We ran LDA on Au (uniaxial strain ε = +1.5% along [111]) and found that its resistivity times mean free path, ρλ (in the basal plane) is 8.481 10⁻¹⁶ Ω m² and its resistivity times mean free path, ρλ (along c) is 8.598 10⁻¹⁶ Ω m².
When Ga2CuTe4 (space group P-42m, tetragonal) is calculated with PBEsol, the elastic constant C33 is 53.96 GPa, the elastic constant C44 is 23.46 GPa, the Poisson's ratio (Hill average) is 0.319, the longitudinal speed of sound in a polycrystal is 3.182 km/s, the transverse speed of sound in a polycrystal is 1.642 km/s and the elastic Debye temperature is 179.4 K.
We ran HSE06 on W2IrNi (space group Pmm2) (remark: doubtful: differences from other cells or methods may come from unequal k-meshes, smearings or other settings) and found that its lowest optical phonon at the zone centre (negative if imaginary) is 83.40 cm⁻¹.
We ran PBEsol on CrWN (space group P4/nmm, tetragonal) and found that its lowest optical phonon at the zone centre (negative if imaginary) is 89.24 cm⁻¹.